- bare W(100) slab, one impact of a neutral 15 eV He atom, 0° off-normal, 0 K slab, initial line of flight 0.70 Å from W in the top layer and 1.64 Å from W at z = 1.5 Å, depth z positive into the slab from the outermost host atom: r²SCAN molecular dynamics (remark: one trajectory, not a mean) kinetic energy of the projectile (at 0.5 fs) 14.98 eV, kinetic energy of the projectile (at 2.9 fs) 14.91 eV, kinetic energy of the projectile (at 5.3 fs) 14.77 eV, kinetic energy of the projectile (at 7.8 fs) 13.74 eV, kinetic energy of the projectile (at 10.6 fs) 5.05 eV, kinetic energy of the projectile (at 11.1 fs) 4.93 eV
- bare Pt(111), one impact of a neutral 14.3 eV Xe atom, incident at 45° from the normal, on a line that passes 1.61 Å from Pt at the top and 0.84 Å from Pt at the top, slab at 0 K, depths below the host's highest atom, negative above it: r²SCAN molecular dynamics (remark: one trajectory, not a mean) kinetic energy of the projectile (at 1.3 fs) 14.36 eV, kinetic energy of the projectile (at 16.5 fs) 14.39 eV, kinetic energy of the projectile (at 30.6 fs) 14.41 eV, kinetic energy of the projectile (at 44.8 fs) 14.34 eV, kinetic energy of the projectile (at 59 fs) 13.81 eV, kinetic energy of the projectile (at 74 fs) 10.61 eV